DFT results

Q: What does r²SCAN give for Nb-doped WS2 (10^20.6 cm⁻³) grown at 675 °C with an anion share of 0.1?
A: The decimal logarithm of the hole number density per cubic centimetre is 20.60 and the dopant supersaturation is 0.333 eV.

Q: What does r²SCAN+rVV10 give for cubic K3BiSe3 (potassium bismuth selenide) [P213]?
A: The total magnetic moment per atom is 0.00 μB/atom.

Task: estimate the HSE (25% exact exchange in Si, 33% in Ge) defect energies with mass action result for 1200 °C-grown Si with 10^20.45/cm³ Ga doping.
Answer: decimal logarithm of the hole number density per cubic centimetre 20.45

Task: estimate the DFT-PBE result for the (100) surface of LuGa3 [Pm-3m].
Answer: E_surf 1.00 J/m2

Q: What does HSE (25% exact exchange in Si, 33% in Ge) defect energies with mass action give for Si with 10% Ge, doped with 10^20.1 cm⁻³ Ga, grown at 700 °C?
A: The decimal logarithm of the hole number density per cubic centimetre is 20.10 and the dopant supersaturation is 0.388 eV.

Task: estimate the r²SCAN, against HSE06's band edges result for fluorine incorporated on the oxygen sublattice (F_O) in orthorhombic Rb2Si3B2O10 [Fdd2].
Answer: dopant donor ionization energy E_C − E_D 1.61 eV, acceptor level above the VBM 5.70 eV and trap depth of the deepest defect level, relative to the nearest band edge 1.61 eV

Q: What does DFT-PBE give for the (0001) surface plane of rhombohedral KLa2Pa2As5 (potassium lanthanum protactinium arsenide) [R-3m] (another termination)?
A: The E_surf is 0.55 J/m2.

Q: What does DFT-r2SCAN give for rhombohedral Ba3La2Gd2O9 (barium lanthanum gadolinium oxide) [R3]?
A: The average volume per atom is 18.7 Å³/atom.

Task: estimate the DFT-HSE06 result for tetragonal KCdP (potassium cadmium phosphide) [P4/nmm].
Answer: calculated E_g 1.27 eV

Task: estimate the DFT-r2SCAN result for Cu3Mg2TaO6 [C2/m].
Answer: average volume per atom 11.8 Å³/atom

Task: estimate the DFT-r2SCAN result for helium in an interstitial position (He_i) in hexagonal Ti5Si3.
Answer: binding energy (BE) of one additional He atom -2.22 eV, ΔV_rel(He_i) 4.7 Å3 and change in total magnetization of the cell upon insertion of one He atom 0.00 μB

Q: What does DFT-r2SCAN give for tetragonal Na2MoO4 (sodium molybdenum oxide) [I-42d]?
A: The formation enthalpy is -2.19 eV per atom.
Experiment gives Na2MoO4 (Fd-3m) a formation enthalpy of -1468.1 kJ/mol (298 K).